low-cristobalite SiO₂(101) carrying 4.9 single silanol (≡Si–OH) sites per nm², etch step (*NH)SiF2(CH3) + HF(g) → *NH2 + SiF3(CH3)(g) (HF breaking the last Si-N back bond), 1.63 nm² cell by r²SCAN+rVV10 → pre-reaction highest occupied energy level of the slab with respect to vacuum -7.23 eV, lowest unoccupied level of the slab relative to the vacuum level before reaction -1.21 eV, E_HOMO of the reacted slab (E_vac = 0, any gas product removed) -6.67 eV, lowest unoccupied orbital energy ε_LUMO of the slab relative to E_vac (post-step, any volatile product removed) -1.34 eV
ZrSiO4 (I41/amd), La on Zr's site next to interstitial H, charge +2, spin 1, about C1 symmetry, nucleus: O with 1 Si at 1.64 Å and 2 Zr at 2.15 to 2.79 Å, with the most spin by r²SCAN on HSE06 geometries (remark: the defect's images may have set the spin's place) → ¹⁷O quadrupole coupling constant -8.90 MHz, Voronoi spin population of the atom 0.526 electrons